Compound & System & Functional & Remark & Total ionisation cross section σ_ion for 200 eV electrons [Å²] & Total ionisation cross section σ_ion for 500 eV electrons [Å²] & Total ionisation cross section σ_ion for 1000 eV electrons [Å²] \\
\hline
gaseous Ni(allyl) & name: (allyl)nickel & binary-encounter-Bethe (BEB) theory on Hartree-Fock orbitals with an ωB97M-V threshold & not checked against measurements; its ionization threshold is unsure & 9.09 & 5.79 & 3.66 \\
gaseous NbF5(NH3) & name: amminepentafluoroniobium & binary-encounter-Bethe (BEB) theory on G0W0 levels//ωB97X-D3(BJ) & not checked against measurements & 11.6 & 7.59 & 4.82 \\